Simulation summary

Formula	System	Functional	Remark	Result
gaseous Si(SH)2⁺	doublet, cation of: bis(sulfanyl)silicon	ωB97X-D3(BJ)	-	net atomic charge of silicon in the Hirshfeld scheme 0.53 e; Hirshfeld fragment charge per hydrosulfido ligand 0.24 e; Hirshfeld spin population on the Si atom 0.67; Hirshfeld spin population on each sulfanyl ligand 0.16
gaseous SiI4⁺	doublet, rearranged, cation of: silicon tetraiodide	ωB97X-D3(BJ)	-	net atomic charge of silicon in the Hirshfeld scheme 0.19 e; lowest I Hirshfeld atomic charge 0.13 e; maximum Hirshfeld atomic charge q_max(I) 0.28 e; Hirshfeld spin population on the Si atom 0.01; least positive Hirshfeld spin population of any iodine atom 0.00; maximum Hirshfeld spin population on a single I atom 0.50
gaseous SiCl2(OH)2	name: dichlorodihydroxysilane	ωB97X-D3(BJ)	-	net atomic charge of silicon in the Hirshfeld scheme 0.47 e; charge on each chlorine atom by Hirshfeld partitioning -0.12 e; Hirshfeld q(OH) per ligand -0.11 e
gaseous SiS2⁺	doublet, cation of: silicon disulfide	ωB97X-D3(BJ)	-	net atomic charge of silicon in the Hirshfeld scheme 0.61 e; lowest S Hirshfeld atomic charge 0.13 e; maximum Hirshfeld atomic charge q_max(S) 0.26 e; Hirshfeld spin population on the Si atom -0.06; least positive Hirshfeld spin population of any sulfur atom 0.31; maximum Hirshfeld spin population on a single S atom 0.74
gaseous Si(OEt)⁻	triplet, anion of: ethoxosilicon	ωB97X-D3(BJ)	-	net atomic charge of silicon in the Hirshfeld scheme -0.59 e; net Hirshfeld charge on the ethoxide ligand -0.41 e; Hirshfeld spin population on the Si atom 1.75; Hirshfeld spin population ρs(OEt) 0.25
gaseous Si(allyl)Me3⁺	doublet, cation of: (allyl)trimethylsilane	ωB97X-D3(BJ)	-	net atomic charge of silicon in the Hirshfeld scheme 0.47 e; Hirshfeld partial charge on the allyl moiety 0.52 e; sum of Hirshfeld atomic charges within each CH3 ligand 0.00 e; Hirshfeld spin population on the Si atom 0.10; Hirshfeld spin population on the allyl ligand 0.84; unpaired spin population on each methyl ligand from Hirshfeld analysis 0.01
gaseous SiMe3(O2CH)⁺	doublet, cation of: (formato)trimethylsilane	ωB97X-D3(BJ)	-	net atomic charge of silicon in the Hirshfeld scheme 0.53 e; least positive Hirshfeld charge on one methyl ligand 0.05 e; most positive Hirshfeld partial charge among the CH3 ligands 0.24 e; Hirshfeld charge on the formato ligand 0.12 e; Hirshfeld spin population on the Si atom 0.13; Hirshfeld spin population per methyl ligand (minimum value) 0.05
gaseous SiMe2(nPr)	name: dimethyl(propyl)silicon	ωB97X-D3(BJ)	-	net atomic charge of silicon in the Hirshfeld scheme 0.26 e; sum of Hirshfeld atomic charges within each CH3 ligand -0.09 e; Hirshfeld charge on the propyl ligand -0.08 e; Hirshfeld spin population on the Si atom 0.73; unpaired spin population on each methyl ligand from Hirshfeld analysis 0.08; Hirshfeld spin population on the propyl ligand 0.10
gaseous Si(OMe)3(OEt)	name: ethoxytrimethoxysilane	ωB97X-D3(BJ)	-	net atomic charge of silicon in the Hirshfeld scheme 0.55 e; Hirshfeld fragment charge of each methoxido ligand -0.14 e; net Hirshfeld charge on the ethoxide ligand -0.13 e
gaseous Si(NH2)(OMe)⁻	doublet, anion of: amido(methoxo)silicon	ωB97X-D3(BJ)	more diffuse functions might bind the anion more; the ion is at best metastable	net atomic charge of silicon in the Hirshfeld scheme -0.32 e; net Hirshfeld charge on the amido (NH2) group -0.28 e; Hirshfeld charge of the OMe group -0.39 e; Hirshfeld spin population on the Si atom 0.81; net spin population on the amido moiety in the Hirshfeld scheme 0.08; Hirshfeld spin population on the methoxy ligand 0.12
gaseous SiCl(NH3)⁺	singlet, cation of: amminechlorosilicon	ωB97X-D3(BJ)	-	net atomic charge of silicon in the Hirshfeld scheme 0.52 e; net atomic charge of chlorine in the Hirshfeld scheme 0.00 e; Hirshfeld ligand charge q(NH₃) 0.47 e
gaseous SiMe3I⁻	doublet, in loosely held pieces, anion of: iodotrimethylsilane	ωB97X-D3(BJ)	the ion is at best metastable	net atomic charge of silicon in the Hirshfeld scheme 0.23 e; net atomic charge of iodine in the Hirshfeld scheme -0.79 e; Hirshfeld spin population on the Si atom 0.73; Hirshfeld spin population on the I atom 0.00
gaseous SiMe3(NEtMe)⁺	doublet, cation of: (ethylmethylamino)trimethylsilane	ωB97X-D3(BJ)	-	net atomic charge of silicon in the Hirshfeld scheme 0.46 e; sum of Hirshfeld atomic charges within each CH3 ligand -0.01 e; q_Hirshfeld(NEtMe) 0.56 e; Hirshfeld spin population on the Si atom 0.03; unpaired spin population on each methyl ligand from Hirshfeld analysis 0; integrated Hirshfeld spin density on the ethylmethylamido ligand 0.92
gaseous Si(NCO)3	name: tris(isocyanato)silicon	ωB97X-D3(BJ)	-	net atomic charge of silicon in the Hirshfeld scheme 0.52 e; Hirshfeld charge on each isocyanato ligand -0.17 e; Hirshfeld spin population on the Si atom 0.68; Hirshfeld spin population on each isocyanato ligand 0.11
gaseous SiCl2(NiPr2)⁺	singlet, cation of: dichloro(diisopropylamido)silicon	ωB97X-D3(BJ)	-	net atomic charge of silicon in the Hirshfeld scheme 0.58 e; charge on each chlorine atom by Hirshfeld partitioning 0.07 e; Hirshfeld charge on the diisopropylamido ligand 0.29 e
gaseous SiHFClI⁺	doublet, cation of: chlorofluoroiodosilane	ωB97X-D3(BJ)	-	net atomic charge of silicon in the Hirshfeld scheme 0.52 e; net atomic charge of hydrogen in the Hirshfeld scheme 0.00 e; net atomic charge of fluorine in the Hirshfeld scheme -0.14 e; net atomic charge of chlorine in the Hirshfeld scheme 0.05 e; net atomic charge of iodine in the Hirshfeld scheme 0.56 e; Hirshfeld spin population on the Si atom 0.02
gaseous SiF(OEt)⁻	doublet, anion of: ethoxofluorosilicon	ωB97X-D3(BJ)	the ion is at best metastable	net atomic charge of silicon in the Hirshfeld scheme -0.31 e; net atomic charge of fluorine in the Hirshfeld scheme -0.30 e; net Hirshfeld charge on the ethoxide ligand -0.39 e; Hirshfeld spin population on the Si atom 0.82; Hirshfeld spin population on the F atom 0.06; Hirshfeld spin population ρs(OEt) 0.12
gaseous SiMeF⁻	doublet, anion of: fluoro(methyl)silicon	ωB97X-D3(BJ)	-	net atomic charge of silicon in the Hirshfeld scheme -0.38 e; Hirshfeld fragment charge of the CH3 ligand -0.31 e; net atomic charge of fluorine in the Hirshfeld scheme -0.31 e; Hirshfeld spin population on the Si atom 0.84; net Hirshfeld spin population (α − β) on Me 0.11; Hirshfeld spin population on the F atom 0.06
gaseous SiMe(NMe2)3⁺	doublet, cation of: tris(dimethylamino)(methyl)silane	ωB97X-D3(BJ)	-	net atomic charge of silicon in the Hirshfeld scheme 0.49 e; Hirshfeld fragment charge of the CH3 ligand -0.01 e; lowest Hirshfeld charge on a single dimethylamido ligand 0.01 e; max. Hirshfeld charge per NMe₂ ligand 0.25 e; Hirshfeld spin population on the Si atom 0.01; net Hirshfeld spin population (α − β) on Me 0.00
gaseous SiCl2(OH2)	name: aquadichlorosilicon	ωB97X-D3(BJ)	-	net atomic charge of silicon in the Hirshfeld scheme 0.18 e; charge on each chlorine atom by Hirshfeld partitioning -0.20 e; Hirshfeld charge on the aqua ligand 0.23 e
gaseous SiMe3(NEtMe)	name: (ethylmethylamino)trimethylsilane	ωB97X-D3(BJ)	-	net atomic charge of silicon in the Hirshfeld scheme 0.41 e; sum of Hirshfeld atomic charges within each CH3 ligand -0.11 e; q_Hirshfeld(NEtMe) -0.11 e
gaseous SiMe2(NHtBu)⁻	singlet, anion of: (tert-butylamido)dimethylsilicon	ωB97X-D3(BJ)	-	net atomic charge of silicon in the Hirshfeld scheme -0.08 e; least positive Hirshfeld charge on one methyl ligand -0.28 e; most positive Hirshfeld partial charge among the CH3 ligands -0.27 e; Hirshfeld charge on the tert-butylamido ligand -0.37 e
gaseous Si(SH)4	name: tetrakis(sulfanyl)silane	ωB97X-D3(BJ)	-	net atomic charge of silicon in the Hirshfeld scheme 0.23 e; Hirshfeld fragment charge per hydrosulfido ligand -0.06 e
gaseous Si(NMe2)2(NEtMe)⁻	singlet, anion of: bis(dimethylamido)(ethylmethylamido)silicon	ωB97X-D3(BJ)	-	net atomic charge of silicon in the Hirshfeld scheme 0.03 e; lowest Hirshfeld charge on a single dimethylamido ligand -0.34 e; max. Hirshfeld charge per NMe₂ ligand -0.33 e; q_Hirshfeld(NEtMe) -0.35 e